Computed values

We ran DFT-r2SCAN on ordered ScGa$_{0.5}$Al$_{0.5}$ (Pmma, no. 51) and found that its field gradient Vzz (Ga) is -0.49 ×10²¹ V/m², its field gradient's asymmetry (Ga) is 0.62, its quadrupole coupling size (Ga) is 2.02 MHz, its highest NQR line (Ga) is 1.07 MHz, its field gradient Vzz (Al) is 0.12 ×10²¹ V/m² and its field gradient's asymmetry (Al) is 0.29.
We ran r2SCAN+rVV10 on 1T-Sc2CCl2 (P-3m1) and found that its field gradient Vzz (Sc) is 0.27 ×10²¹ V/m², its field gradient's asymmetry (Sc) is 0.00, its quadrupole coupling size (Sc) is 1.43 MHz, its highest NQR line (Sc) is 0.306 MHz, its field gradient Vzz (C) is 0.055 ×10²¹ V/m² and its field gradient's asymmetry (C) is 0.00.
We ran DFT-r2SCAN on TiZnAl (P$\bar{6}$m2, no. 187) and found that its field gradient Vzz (Ti) is -6.80 ×10²¹ V/m², its field gradient's asymmetry (Ti) is 0.00, its quadrupole coupling size (Ti) is 40.6 MHz, its highest NQR line (Ti) is 8.71 MHz, its field gradient Vzz (Zn) is 3.53 ×10²¹ V/m² and its field gradient's asymmetry (Zn) is 0.00.
When Sc2SiO4(CO3) (P-1) is calculated with DFT-r2SCAN, the field gradient Vzz (Si) is 1.78 ×10²¹ V/m², the field gradient's asymmetry (Si) is 0.64, the field gradient Vzz (C) is 3.08 ×10²¹ V/m² and the field gradient's asymmetry (C) is 0.18.
We ran r2SCAN+U on Na$_{3}$Cu(AsO$_{4}$)(CO$_{3}$) (P2$_{1}$/m, no. 11) and found that its field gradient Vzz (Cu) is -18.8 ×10²¹ V/m², its field gradient's asymmetry (Cu) is 0.45, its quadrupole coupling size (Cu) is 100 MHz, its highest NQR line (Cu) is 51.6 MHz, its field gradient Vzz (C) is 3.02 ×10²¹ V/m² and its field gradient's asymmetry (C) is 0.20.
We ran r2SCAN+U on Li$_{5}$VO$_{4}$ (P$\bar{1}$, no. 2) and found that its field gradient Vzz (V) is -5.22 ×10²¹ V/m², its field gradient's asymmetry (V) is 0.96, its quadrupole coupling size (V) is 6.57 MHz and its highest NQR line (V) is 1.27 MHz.
We ran DFT-r2SCAN on AgGa$_{6}$ (P4/mmm, no. 123) and found that its field gradient Vzz (Ag) is -0.02 ×10²¹ V/m².
We ran DFT-r2SCAN on CsKNa$_{2}$Li$_{12}$Si$_{4}$O$_{16}$ (I4/m, no. 87) and found that its field gradient Vzz (Si) is 0.98 ×10²¹ V/m² and its field gradient's asymmetry (Si) is 0.58.
When Ti$_{3}$TaRu$_{4}$ (I4/mmm, no. 139) is calculated with DFT-r2SCAN, the field gradient Vzz (Ta) is 0.30 ×10²¹ V/m², the field gradient's asymmetry (Ta) is 0.00, the quadrupole coupling size (Ta) is 23.3 MHz, the highest NQR line (Ta) is 4.98 MHz, the field gradient Vzz (Ru) is -0.12 ×10²¹ V/m² and the field gradient's asymmetry (Ru) is 0.01.
When Mg$_{2}$MnNi$_{2}$ (Immm, no. 71) is calculated with DFT-r2SCAN, the field gradient Vzz (Mg) is -1.36 ×10²¹ V/m², the field gradient's asymmetry (Mg) is 0.22, the quadrupole coupling size (Mg) is 6.54 MHz, the highest NQR line (Mg) is 1.94 MHz, the field gradient Vzz (Mn) is 7.28 ×10²¹ V/m² and the field gradient's asymmetry (Mn) is 0.68.
When AgBi(CO$_{3}$)$_{2}$ (C2/c, no. 15) is calculated with DFT-r2SCAN, the field gradient Vzz (Ag) is -15.7 ×10²¹ V/m², the field gradient's asymmetry (Ag) is 0.38, the field gradient Vzz (Bi) is 2.77 ×10²¹ V/m², the field gradient's asymmetry (Bi) is 0.46, the quadrupole coupling size (Bi) is 28.3 MHz and the highest NQR line (Bi) is 4.63 MHz.
We ran DFT-r2SCAN on AcMg$_{2}$VN$_{4}$ (Pmn2$_{1}$, no. 31) and found that its field gradient Vzz (V) is -2.75 ×10²¹ V/m², its field gradient's asymmetry (V) is 0.52, its quadrupole coupling size (V) is 3.45 MHz and its highest NQR line (V) is 0.719 MHz.
When Sc$_{3}$Zn$_{8}$Al (R3m, no. 160) is calculated with DFT-r2SCAN, the field gradient Vzz (Al) is -0.54 ×10²¹ V/m², the field gradient's asymmetry (Al) is 0.00, the quadrupole coupling size (Al) is 1.90 MHz and the highest NQR line (Al) is 0.571 MHz.
When Cs$_{2}$LiHfSb$_{2}$ (Ibam, no. 72) is calculated with r2SCAN+rVV10, the field gradient Vzz (Sb) is 12.2 ×10²¹ V/m², the field gradient's asymmetry (Sb) is 0.26, the quadrupole coupling size (Sb) is 161 MHz and the highest NQR line (Sb) is 47.6 MHz.
We ran DFT-r2SCAN on MgMn$_{3}$Pt$_{12}$ (P4/mmm, no. 123) and found that its field gradient Vzz (Mg) is 0.05 ×10²¹ V/m², its field gradient's asymmetry (Mg) is 0.00, its quadrupole coupling size (Mg) is 0.263 MHz and its highest NQR line (Mg) is 0.079 MHz.
When Pd$_{9}$Au$_{2}$Zn (P4/mmm, no. 123) is calculated with DFT-r2SCAN, the field gradient Vzz (Zn) is -0.32 ×10²¹ V/m², the field gradient's asymmetry (Zn) is 0.00, the quadrupole coupling size (Zn) is 0.941 MHz and the highest NQR line (Zn) is 0.282 MHz.
When SrCdInBr$_{5}$ (C2/c, no. 15) is calculated with r2SCAN+rVV10, the field gradient Vzz (Sr) is -4.08 ×10²¹ V/m², the field gradient's asymmetry (Sr) is 0.15, the quadrupole coupling size (Sr) is 30.1 MHz, the highest NQR line (Sr) is 5.01 MHz, the field gradient Vzz (Cd) is -3.75 ×10²¹ V/m² and the field gradient's asymmetry (Cd) is 0.30.
When Cs$_{2}$AgP (Cmcm, no. 63) is calculated with r2SCAN+rVV10, the field gradient Vzz (P) is -2.94 ×10²¹ V/m² and the field gradient's asymmetry (P) is 0.46.
We ran DFT-r2SCAN on WO$_{3}$ (R$\bar{3}$c, no. 167) and found that its field gradient Vzz (W) is -0.75 ×10²¹ V/m², its field gradient's asymmetry (W) is 0.00, its field gradient Vzz (O) is 3.02 ×10²¹ V/m², its field gradient's asymmetry (O) is 0.02, its quadrupole coupling size (O) is 1.87 MHz and its highest NQR line (O) is 0.561 MHz.
We ran r2SCAN+rVV10 on Mn$_{3}$Si$_{2}$Te$_{6}$ (P$\bar{3}$1c, no. 163) and found that its field gradient Vzz (Si) is -2.91 ×10²¹ V/m², its field gradient's asymmetry (Si) is 0.00, its field gradient Vzz (Te) is 39.4 ×10²¹ V/m² and its field gradient's asymmetry (Te) is 0.31.
We ran DFT-r2SCAN on K2TlVO4 (Pmmn) and found that its field gradient Vzz (K) is -1.53 ×10²¹ V/m², its field gradient's asymmetry (K) is 0.67, its quadrupole coupling size (K) is 2.23 MHz, its highest NQR line (K) is 1.19 MHz, its field gradient Vzz (Tl) is -19.6 ×10²¹ V/m² and its field gradient's asymmetry (Tl) is 0.24.
When C$_{4}$H$_{12}$CoN$_{2}$O$_{6}$S$_{2}$ (P2$_{1}$/c, no. 14) is calculated with r2SCAN+rVV10, the field gradient Vzz (N) is -6.52 ×10²¹ V/m², the field gradient's asymmetry (N) is 0.38, the quadrupole coupling size (N) is 3.22 MHz, the highest NQR line (N) is 2.72 MHz, the field gradient Vzz (Co) is -13.2 ×10²¹ V/m² and the field gradient's asymmetry (Co) is 0.92.
When LiPbBiF$_{8}$ (I$\bar{4}$, no. 82) is calculated with DFT-r2SCAN, the field gradient Vzz (Bi) is -4.14 ×10²¹ V/m², the field gradient's asymmetry (Bi) is 0.00, the quadrupole coupling size (Bi) is 42.2 MHz and the highest NQR line (Bi) is 7.03 MHz.
When Au2O(SeO3)2 (Pba2) is calculated with r2SCAN+rVV10, the field gradient Vzz (Se) is -34.4 ×10²¹ V/m² and the field gradient's asymmetry (Se) is 0.10.